First-principles data

We ran SevenNet-l3i5 (machine-learned potential) on TaV$_{2}$C$_{3}$ (tantalum vanadium carbide) (#187) and found that its Hill shear modulus is 57.99 GPa, its E$_{VRH}$ is 160.1 GPa, its stiffness matrix element C11 is 317.7 GPa, its stiffness matrix element C12 is 291.8 GPa, its stiffness matrix element C13 is 50.00 GPa and its stiffness matrix element C33 is 584.3 GPa.
When Cd$_{2}$SeTe (#166) is calculated with SevenNet-0 (machine-learned potential), the Hill shear modulus is 17.23 GPa, the E$_{VRH}$ is 46.71 GPa, the stiffness matrix element C11 is 75.96 GPa, the stiffness matrix element C12 is 42.74 GPa, the stiffness matrix element C13 is 42.54 GPa and the stiffness matrix element C33 is 77.58 GPa.